DFT results

A Cd substitutional on Zn (Cd_Zn) in Ag1 Sc4 Zn1 [P4/mmm] (1 in 4) was studied in DFT (PBEsol), where its ΔE_sub equals 0.3 eV. A Li substitutional on Al (Li_Al) in MAX-phase Ti2AlN (1 in 8) was studied in r2SCAN meta-GGA, where its ΔE_sub equals 1.7 eV. Within r2SCAN meta-GGA, a Na substitutional on Zr (Na_Zr) (site 1 of 3) in ordered Hf0.5Zr1.5SnN [P3m1] (1 in 12) (remark: doubtful) is found to have a ΔE_sub of 1.5 eV. Ga substituting for Si in beta-KSiH3 [Pnma] (1 in 8) was studied in HSE06 hybrid DFT, where its ΔE_sub equals 0.8 eV. A P substitutional on Se (P_Se) (next to 3 Cd and 1 Mg) in Cd5 Mg1 S2 Se4 [R3] (1 in 8) was studied in r2SCAN meta-GGA, where its ΔE_sub equals 2.6 eV. A Na substitutional on Fe (Na_Fe) in Co2 Fe1 Ga1 [Fm-3m] (1 in 8) was studied in SevenNet-0 (machine-learned potential), where its ΔE_sub equals 2.1 eV. Within DFT (PBEsol), a Si substitutional on As (Si_As) (site 1 of 2) in ordered Ca4As2.5P0.5 [I-4] (1 in 10) is found to have a ΔE_sub of 2.0 eV. Na substituting for Cr in C15 NbCr2 [Fd-3m] (1 in 16) was studied in HSE06 hybrid DFT (remark: doubtful: it includes the strain energy of another functional's geometry), where its ΔE_sub equals 3.7 eV.